First-principles data

| Formula | Space group | System | Functional | Remark | Result |
|---|---|---|---|---|---|
| ordered MgSn0.5Si0.5N2 | I-42m, No. 121 | at 3 GPa | TPSS | - | volume 12 Å³/atom |
| CaSiF6 | R-3, No. 148 | +2% uniaxial strain along [0001], other dimensions held | r2SCAN meta-GGA | doubtful: it relaxed to a cell whose proportions differ from the given one's by over 8% | onset of strong absorption (10 per μm) 9.835 eV; reflectance at 589 nm 2.398 %; refractive index at 589 nm 1.367; extinction coefficient at 589 nm 0.000; refractive index at 193 nm 1.427; extinction coefficient at 193 nm 0.000 |
| Ag2CuNTe4 | P-421m, No. 113 | - | DFT (PBEsol) | - | volume 25 Å³/atom |
| Sr2SeI2 | P-3m1 | - | MVS | - | mean electron mass 0.56 m_e |
| La3Co7Pd2 | R-3m | - | HSE06 hybrid DFT | doubtful | energy of formation -0.3 eV/atom |
| RbAg3F6 | Cmmm, No. 65 | - | r2SCAN meta-GGA | - | energy of formation -1.6 eV/atom |
| InAl2PSb2 | Cm, No. 8 | - | r2SCAN meta-GGA | doubtful | mean electron mass 0.32 m_e |
| ordered Hf0.5Ti1.5Sn | P3m1, No. 156 | - | r2SCAN meta-GGA | - | density 8.144 g/cm³; mean distance to the nearest neighbour 2.783 Å; lattice constant a 4.809 Å; lattice constant c 11.39 Å |
| KMg4As3 | P4/mmm, No. 123 | - | PET-OMat-S (machine-learned potential) | without LO-TO splitting | top optical phonon 298 cm-1 |
| ordered CdS0.25Se0.5Te0.25 | P-4m2, No. 115 | -1% uniaxial strain along [001] | HSE06 hybrid DFT | - | computed band gap 1.4 eV |
| hexagonal close-packed Al | - | +0.8% uniaxial strain along [0001] | HSE06 hybrid DFT | - | density of states within about 0.2 eV of the Fermi level 0.366 states/eV per atom; mean Fermi velocity 16.93 10⁵ m/s |
| FePt4Pd | P4/mmm, No. 123 | spins parallel | DFT (PBEsol) | doubtful | density of states within about 0.4 eV of the Fermi level 1.227 states/eV per atom |